Computed values

At the PBEsol level, ZnSb2TiS6 (space group R3) shows a density of 4.327 g/cm³, a mean distance to the nearest neighbour of 2.409 Å, a lattice constant a of 6.577 Å and a lattice constant c of 16.87 Å. According to PBEsol, Ca2HfZrO6 (space group P4/mmm) has a density of 5.429 g/cm³, a mean distance to the nearest neighbour of 2.208 Å, a lattice constant a of 4.085 Å, a lattice constant c of 8.172 Å and a mean distance from the Ca site to its 12 nearest neighbours of 2.889 Å. According to PBEsol, Ti3Ni5 (space group Im-3m) has a density of 7.421 g/cm³, a mean distance to the nearest neighbour of 2.514 Å, a lattice constant a of 5.805 Å and a mean distance from the Ni site to its 8 nearest neighbours of 2.514 Å. At the PBEsol level, cubic SrF2 (space group Fm-3m) (+0.8% biaxial strain in the (110) plane) shows a density of 4.310 g/cm³, a mean distance to the nearest neighbour of 2.497 Å, a shortest distance from F to its first shell of neighbours of 2.497 Å, a longest distance from F to its first shell of neighbours of 2.513 Å and a strain normal to the (110) plane of -0.685 %. Measurements on unstrained SrF2 (fluorite, Fm-3m) find a density of 4.24 g/cm³.